| Crystal | Symmetry | System | Method | Result | observed |
|---|---|---|---|---|---|
| ZnCd2CaO4 | Pm | ordered, space group Pm, 62% unlike pairs | DFT-PBE | lattice constant a 5.674 Å; lattice constant b 3.606 Å; lattice constant c 6.250 Å; density 5.120 g/cm³; mean distance to the nearest neighbour 2.110 Å | - |
| GaAl2Cr6MgAs3 | P-6m2 | biaxially strained by +1% in the (0001) plane | DFT-PBE | lattice constant a 5.052 Å; lattice constant c 8.446 Å; density 6.090 g/cm³; mean distance to the nearest neighbour 2.566 Å; shortest distance from Mg to its first shell of neighbours 2.817 Å; longest distance from Mg to its first shell of neighbours 3.274 Å | - |
| antifluorite Mg2C | - | - | DFT-r2SCAN | lattice constant a 5.415 Å; density 2.536 g/cm³; mean distance to the nearest neighbour 2.345 Å | density = 2.503 g/cm³ (cubic) |
| PdSeS | Pca2_1 | uniaxial strain ε = +3% along [010] | rev-vdW-DF2 | lattice constant a 5.648 Å; lattice constant c 5.754 Å; density 5.843 g/cm³; mean distance to the nearest neighbour 2.301 Å; shortest distance from Pd to its first shell of neighbours 2.351 Å; longest distance from Pd to its first shell of neighbours 2.471 Å | - |
| Ta2SiS2 | - | sheet | DFT-PBEsol | lattice constant a 3.500 Å; mean distance to the nearest neighbour 2.498 Å; height between the outermost atoms 5.880 Å | - |
| ordered Sc0.6Al0.4N | R-3m | biaxially strained by -1.2% in the (0001) plane | DFT-PBEsol | lattice constant a 3.022 Å; lattice constant c 37.28 Å; density 4.375 g/cm³; mean distance to the nearest neighbour 2.122 Å; shortest distance from Sc to its first shell of neighbours 2.184 Å; longest distance from Sc to its first shell of neighbours 2.187 Å | - |
| InAu | P4/mmm | uniaxial strain ε = +3% along [001] | DFT-PBE | lattice constant a 3.746 Å; lattice constant c 3.068 Å; density 12.02 g/cm³; mean distance to the nearest neighbour 3.061 Å; shortest distance from In to its first shell of neighbours 3.061 Å; longest distance from In to its first shell of neighbours 3.068 Å | - |
| Ba2DyCoO5 | P21 | - | PBE+U | lattice constant a 7.311 Å; lattice constant b 6.172 Å; lattice constant c 7.436 Å; β of the conventional cell 114.8 ° | - |